Simulation summary

Mo(C6H6)(CO)2 + SiH2Cl2 → Mo(SiH2Cl)(C6H6)Cl(CO)2 (gas phase, oxidative addition) / ωB97M-V//ωB97X-D3(BJ) (remark: this method missed its lab check on transition metals' reaction enthalpies; the path may end in a higher isomer of the product) / enthalpy change from reactants to products at 298 K -112.3 kJ mol⁻¹ / Gibbs free energy of reaction at 100 °C and 1 bar -45.8 kJ mol⁻¹ / Gibbs free energy of reaction at 200 °C and 1 bar -27.5 kJ mol⁻¹ / Gibbs free energy of reaction at 300 °C and 1 bar -9.4 kJ mol⁻¹ / Gibbs free energy of reaction at 400 °C and 1 bar 8.6 kJ mol⁻¹
amorphous In-Ga-Zn oxide (In:Ga:Zn = 2:3:1), Ga atom (bonded to 6 O at 1.92 to 2.09 Å), defect-free, quenched sample 4 / r2SCAN (remark: such values missed their lab check; a learned potential made the glass) / ⁷¹Ga quadrupolar coupling constant C_Q -11.2 MHz / EFG asymmetry parameter η 0.61
AlSb in F-43m, Au on Al's site at the Al core of the 30° Shockley partial, Burgers vector 1/6⟨112⟩, line along ⟨110⟩, glide plane (111), core structure: glide set, with its core atoms paired along the line, one defect per 17.5 Å of line / r2SCAN (remark: not checked against measurements) / Fermi level above the bulk VBM at which the defect in the bulk changes between charge states +1 and 0 0.03 eV / Fermi level above the bulk VBM at which the defect in the bulk changes between charge states 0 and -1 0.32 eV / Fermi level above the bulk VBM at which the defect in the bulk changes between charge states -1 and -2 0.65 eV
a bilayer of PtSSe (S-Pt-Se from the bottom) sliding from AbC AbC to AbC BcA stacking, sites lettered from the bottom, anions in capitals / LDA (remark: not checked against measurements) / a (fixed at the monolayer value) 3.596 Å / change in the electrostatic potential step (top vacuum minus bottom vacuum) 123.0 mV / out-of-plane 2D switchable polarisation (magnitude of ΔPz/2) 0.544 pC/m / sliding barrier out of AbC AbC stacking 105.52 meV per unit cell / area-normalized sliding barrier from AbC AbC stacking 9.421 meV/Å² / barrier for layer sliding away from the AbC BcA registry 5.21 meV per unit cell
a-SiO2 with 4.1 F atoms/nm², etch step (*O)2SiF2 + ClF3(g) → (*O)SiF3 + *OClF2 (ClF3 breaking the Si-O back bond), site: Si, initial bonds: F 1.56 Å, F 1.58 Å, O 1.60 Å, O 1.61 Å, bond broken: 1.61 Å, cell area: 1.45 nm² / HSE06-D3(BJ)//r2SCAN+rVV10 (remark: one edge is a state of the slab's back; one patch of a glass that a learned potential made; one site of one small amorphous model; the surface is metastable, as it has a lower form) / calculated gap between the highest occupied and lowest unoccupied levels of the thin slab before reaction, including surface states 7.63 eV / highest occupied level of the slab relative to the vacuum level before reaction -9.82 eV / energy of the lowest unoccupied state of the initial slab, referenced to vacuum -2.19 eV / calculated gap between the highest occupied and lowest unoccupied levels of the thin slab at the TS, including surface states 4.24 eV / calculated thin-slab energy gap with the products still on the surface, taking surface states into account 5.02 eV
Nb_4 cluster adsorbed on Co(0001), minimum-energy configuration found, non-reacted with the surface / r2SCAN+rVV10 (remark: this method missed its lab check; the program warned about an electronic state) / energy gain per atom on clustering of isolated adatoms (positive if clustering is favorable) 0.24 eV / dissociation energy for loss of one atom as an isolated adatom 0.50 eV / ΔE per atom relative to bulk metal 1.02 eV / per-atom atomization energy of the supported cluster, to free atoms and the bare surface 5.74 eV / E_frag (2 + 2 atoms, fragments adsorbed) 1.42 eV
ordered Hf0.5Zr0.5O2 in #7, defect pair of Ti on the Hf site and F on the O site (Ti_Hf–F_O), spin-1/2 center of approximate C1 symmetry in the 0 charge state, on the O site bonded to 2 Hf and 1 Zr (mean bond length 2.11 Å), polar o-phase, Hf and Zr ordered on alternate (001) planes / HSE06 / combined contribution of all fluorine atoms to the net spin magnetisation 0.01 electrons / combined contribution of all hafnium atoms to the net spin magnetisation 0.00 electrons / combined contribution of all oxygen atoms to the net spin magnetisation 0.06 electrons / combined contribution of all titanium atoms to the net spin magnetisation 0.91 electrons / combined contribution of all zirconium atoms to the net spin magnetisation 0.01 electrons
β-Si3N4(0001) slab whose surface carries 6.0 F atoms and 6.0 NH species per nm², etch step (*N)2SiF2 + Cl(g) → (*N)SiClF2 + *N• (Cl• breaking the Si-N back bond, from the Si side; once the site has reacted with 1 HF; the site also has a dative bond to *NH2), 1.50 nm² surface cell / RPBE//r2SCAN+rVV10 (remark: r2SCAN+rVV10 missed its lab check on barriers; any barrier to the etchant's arrival is left out; semilocal DFT tends to lower or remove radicals' barriers; the saddle covers only a later part of the step; the saddle may be that of another motion; without the halogen atom's spin-orbit coupling) / transition state energy with respect to the separated reactants -0.06 eV
amorphous 1:3:6 indium-gallium-zinc oxide, Zn atom (bonded to 4 O; to 5 O without the defect; 3.38 Å from the defect) at interstitial H (charge -1; as H on metal; nearest metals Zn at 1.7 Å, Zn at 1.7 Å, Ga at 2.9 Å, Zn at 3.1 Å and Ga at 3.4 Å) / HSE06 on r2SCAN geometries (remark: such values missed their lab check; a learned potential made the glass; usually not the lowest form at this charge) / ⁶⁷Zn NQCC (C_Q) -14.3 MHz
reaction of Hf(OH)I3 with H2O to form Hf(OH)2I2 and HI in the gas phase / transition-state theory with Eckart tunneling on PW6B95-D3(BJ)//ωB97X-D3(BJ) (remark: the same calculation in ωB97M-V missed its lab check on rates) / log₁₀ of the rate coefficient in cm³ molecule⁻¹ s⁻¹ at 100 °C in the high-pressure limit -16.8 / log₁₀ of the rate coefficient in cm³ molecule⁻¹ s⁻¹ at 200 °C in the high-pressure limit -16.0 / log₁₀ of the rate coefficient in cm³ molecule⁻¹ s⁻¹ at 300 °C in the high-pressure limit -15.4 / log₁₀ of the rate coefficient in cm³ molecule⁻¹ s⁻¹ at 400 °C in the high-pressure limit -14.9
zinc-blende ZnS, S vacancy (V_S), total spin moment of 0 μB in the 0 charge state and 1 μB in the -1 charge state / HSE06 (remark: from an extrapolated curve; such values missed their lab check) / structural relaxation energy of the q = -1 state from the atomic positions of the q = 0 state 0.76 eV / Huang–Rhys factor in charge state -1, starting from the geometry of charge state 0 46
h-BN in P63/mmc, Mg on B's site next to N on B's site, at the measured lattice, charge -1, atom: N with 2 B at 1.38 to 1.39 Å and 1 Mg at 1.91 Å, 1.6 Å from the defect / PBEsol ΔSCF on r2SCAN geometries (remark: such values missed their lab check) / N 1s BE shift vs. pristine crystal -3.13 eV
sublimation Li2(hmds)2(C5H10O)2(s) → Li2(hmds)2(C5H10O)2(g) (C5H10O has SMILES C1CCOCC1), molecular crystal, space group P21/c, Z = 4 in the primitive cell / rev-vdW-DF2 (remark: this method missed its lab check on differences between like compounds; this functional's sublimation energies depend on the pseudopotentials) / static energy of sublimation ΔE_sub, phonons and molecular vibrations excluded 154.9 kJ mol⁻¹ / sublimation enthalpy at 298 K from the static energy with a −2RT correction 150.0 kJ mol⁻¹ / energy cost of breaking up the lattice into free molecules without geometry relaxation 163.0 kJ mol⁻¹ / molecular relaxation energy (gas-phase minimum minus isolated molecule at its crystal geometry) -8.0 kJ mol⁻¹
monoclinic ZrO2 in P21/c, Ge on Zr's site next to Si on Zr's site, charge +1, spin 1/2, about C1 symmetry, nucleus: O with 1 Si at 1.67 Å and 2 Zr at 2.44 to 2.61 Å, 2.14 Å from the atom with the most spin / HSE06 / integrated p spin density inside the atomic PAW sphere 0.334 electrons
polar orthorhombic (Pca21) HfO2 with La on 6.25% of the cation sites and Nb on 6.25% of the cation sites, uniform switching with polar-spacer interchange, (001) film, ε_biax = 0%, one quasirandom Hf28La2Nb2O64 cell / HSE06 on r2SCAN+rVV10 geometries / calculated E_gap (at the transition state) 4.8 eV
Ge(111) with one H bonded to every outermost Ge atom, etch step (*Ge)2GeI2 + I(g) → (*Ge)GeI3 + *Ge• (I• breaking the Ge-Ge back bond; once the site has reacted with 1 HI), 1.25 nm² surface cell / RPBE//r2SCAN+rVV10 (remark: not checked against measurements; its electronic state is in doubt; without the halogen atom's spin-orbit coupling) / reaction energy from the separated reactants to the product -0.58 eV